Calculated properties

Crystal  Space group  Theory  Mean Bader charge (W) [e]  Mean Bader charge (P) [e]  Mean Bader charge (O) [e]
W2O3(PO4)2  P21/m  r²SCAN  3.17  3.92  -1.29